Calculated properties

Sr4Ga6O12Te (I-43m) / GGA-PBEsol (remark: doubtful) / directionally averaged hole effective mass (harmonic mean): 6.027 m_e
Ca2BeO3 (Imm2) / r²SCAN (remark: doubtful) / directionally averaged hole effective mass (harmonic mean): 5.388 m_e
CdZn2C3N6 (C2/m) / r²SCAN (remark: doubtful) / directionally averaged hole effective mass (harmonic mean): 0.857 m_e
Ca4NSbTe (Cmcm) / GGA-PBEsol / directionally averaged hole effective mass (harmonic mean): 0.251 m_e / Voigt–Reuss–Hill shear modulus: 32.25 GPa / polycrystalline Young's modulus (Hill): 79.69 GPa / isotropic Poisson ratio (VRH): 0.236 / longitudinal acoustic velocity (polycrystalline average): 4.843 km s⁻¹